We ran hybrid DFT (HSE06) on K2(NO2)(NO3) (P1) and found that its calculated Eg (direct) is 4.34 eV.

We ran DFT (r2SCAN) on UCo₂Si₂ (C2/m) and found that its density ρ is 9.49 g/cm^3, its atomisation energy per atom is 5.41 eV per atom and its N(EF) is 0.582 per eV per atom.

We ran DFT (r2SCAN) on LaCO (C2/m) and found that its modulus of elasticity in shear is 27 GPa and its Young's modulus (Y) is 73 GPa.

When the BiIn₂Te₃(011̄3) surface (P3̄m1) is calculated with DFT (r2SCAN), the r2SCAN molecular adsorption energy of H₂O is -0.38 eV.

When the Zn₂MnTa₂O₈(001) surface (C2/c) is calculated with r²SCAN+rVV10, the semilocal ionization energy is 5.64 eV and the electron affinity (semilocal DFT) is 3.17 eV.

When a neutral O vacancy defect in La₂Ir₂O₇ (Fd3̄m) is calculated with DFT (r2SCAN), the change in total cell magnetization due to one vacancy is 3.03 μB.

We ran DFT (r2SCAN) on IrGa₂ (Fm3̄m) and found that its E_form is -0.43 eV per atom.

When Zn3Ti2O7 (Cmc21) is calculated with DFT (r2SCAN), the bulk modulus B0 is 171 GPa.